{"formula": "Zn(C2H5)F* → Zn(C2H5)* + F* on Ru(0001)", "xc": "harmonic transition-state theory on rev-vdW-DF2", "remark": "this method missed its lab check on barriers", "lg(k_fwd/s⁻¹) at 200 °C": 12.0, "lg(k_fwd/s⁻¹) at 300 °C": 12.2, "lg(k_fwd/s⁻¹) at 400 °C": 12.4, "300 °C reverse rate constant per site at unit coverages, log10(k/s⁻¹)": 11.4, "log10 γ at 300 °C, γ = reaction probability per gas-surface collision": 0.0}